DFT results

formula  symmetry  experiment  method  remark  formation energy per atom [eV/atom]
ordered Mo0.5W0.5Se2  P-6m2  -  MS2  doubtful: it includes the strain energy of another functional's geometry  -0.6
TaMoW2  Pmmm  -  DFT-PBEsol  -  -0.1
Co4AlGe3  R3  -  MACE-MPA-0 (machine-learned potential)  -  -0.3
GaB4N3Sb2  R3m  -  DFT-PBEsol  -  0.3
AgMg  R-3m  AgMg (B2, Pm-3m): formation enthalpy -37.6 kJ/mol  DFT-PBEsol  -  -0.1
scandium niobate (ScNbO4)  P-4m2  -  DFT-PBEsol  doubtful: it includes the strain energy of another functional's geometry  -3.1
HfWO5  Pmn2_1  -  RPBE  doubtful: it includes the strain energy of another functional's geometry  -2.4
AgBiTeCl2  Cmcm  -  rev-vdW-DF2  -  -0.6